Crystal  System  Method  Remark  ω_max of H (harmonic) [1/cm]  net atomic charge of H from Bader analysis [e]
V_O containing one H in amorphous In_1Sn_1Zn_1O_x  -1 charge state, H–Sn bond length 1.80 Å, shortest H···O distance 2.38 Å  r²SCAN  a learned potential made the glass; this method's wavenumbers just missed their lab check  1530  -0.45